First-principles data

Calculations on a hexagonal Nb₄AlC₃(0001)/C15 MgCu₂(111) stack with r2SCAN+rVV10 yield a work of separation of 3.80 J/m², a shortest distance across of 2.52 Å and a contact potential of 0.08 eV.
Calculations on a tetragonal La₂O₂Te(101)/tetragonal HfO₂(101) stack with r2SCAN+rVV10 yield a work of separation of 0.67 J/m², a shortest distance across of 2.56 Å and an interface dipole of -1.13 eV.
With r2SCAN+rVV10, we obtain for Cd(0001) on Ta-ended Ta2B(001) (CuAl2 structure) a work of separation of 2.57 J/m², a work of adhesion (at most twice the metal's surface energy) of 0.92 J/m², a contact angle of 0 degrees and a spacing of 2.53 Å.
With r2SCAN+rVV10, we obtain for a cubic HoTe(100)/fcc Rh(100) stack a work of separation of 3.06 J/m², a shortest distance across of 2.55 Å and a contact potential of -1.74 eV.